Sc$_{2}$Pt$_{4}$AlGe [No. 38], Ni-on-Pt substitution (next to 1 Al, 2 Ge, 4 Pt and 4 Sc), 1 in 12
functional: HSE06
density of states within about 0.4 eV of the Fermi level: 0.219 states/eV per atom

HfAs [Cmcm]
functional: r2SCAN+SOC
density of states within about 0.4 eV of the Fermi level: 0.398 states/eV per atom

FeNi$_{5}$P [No. 123]
functional: r²SCAN
density of states within about 0.4 eV of the Fermi level: 0.476 states/eV per atom
spin polarisation near the Fermi level: -28.46 %
largest spin moment on one atom: 3.411 μB

Ti$_{2}$InGa [No. 123], neutral Ti vacancy, 32-atom cell
functional: BEEF-vdW
density of states within about 0.4 eV of the Fermi level: 0.805 states/eV per atom

Co3In2O8 [C2/m]
functional: PBEsol
density of states within about 0.4 eV of the Fermi level: 0.616 states/eV per atom
spin polarisation near the Fermi level: -32.45 %
shear modulus (Hill average): 69.24 GPa
Young's modulus (Hill average): 185.3 GPa
largest spin moment on one atom: 0.341 μB
Poisson's ratio (Hill average): 0.339

V$_{5}$Si [No. 65]
functional: OFR2
density of states within about 0.4 eV of the Fermi level: 1.022 states/eV per atom

TaRuB [No. 51], neutral Ta vacancy (11-fold site), 36-atom cell
functional: HSE06
density of states within about 0.4 eV of the Fermi level: 0.217 states/eV per atom

Ba$_{2}$NbMoO$_{6}$ [No. 225], Ga-on-Mo substitution, 1 in 4
functional: HSE06
density of states within about 0.4 eV of the Fermi level: 0.005 states/eV per atom
net spin moment of the cell: 9 μB
largest spin moment on one atom: 1.812 μB

ScMnPt$_{2}$ [No. 123]
functional: vdW-DF
density of states within about 0.4 eV of the Fermi level: 0.497 states/eV per atom
spin polarisation near the Fermi level: -79.33 %
largest spin moment on one atom: 3.762 μB

In4Sb2Te9 [C2/m]
functional: r2SCAN+D3(BJ)
density of states within about 0.4 eV of the Fermi level: 0.234 states/eV per atom
energy of mixing from Sb2Te3 and In2Te3 in the P-3m1 structure: -21.17 meV/atom

Ba4Mg2RhCu [P-6m2]
functional: HSE06
density of states within about 0.4 eV of the Fermi level: 0.698 states/eV per atom

Ca$_{2}$Pd$_{3}$AuAl$_{4}$ [No. 115]
functional: TM
density of states within about 0.4 eV of the Fermi level: 0.497 states/eV per atom

W$_{4}$Te$_{7}$S [No. 6]
functional: vdW-DF2
density of states within about 0.4 eV of the Fermi level: 0.275 states/eV per atom

Hf$_{2}$ZrTaSi$_{2}$ [No. 42], Nb-on-Hf substitution, 1 in 12
functional: MS-B86bl
density of states within about 0.4 eV of the Fermi level: 0.451 states/eV per atom

Heusler-type trimanganese silicide
functional: SCAN+rVV10
remark: doubtful: the run may have ended in a false, metastable or unconverged electronic or spin state
density of states within about 0.4 eV of the Fermi level: 0.530 states/eV per atom
spin polarisation near the Fermi level: -58.15 %
largest spin moment on one atom: 1.425 μB
measured: ordered moment = 1.7 μB (DO3, for Mn, B site, neutron diffraction)

Sc$_{4}$GeC$_{2}$Bi [No. 187], neutral C vacancy, 32-atom cell
functional: r²SCAN
density of states within about 0.4 eV of the Fermi level: 0.390 states/eV per atom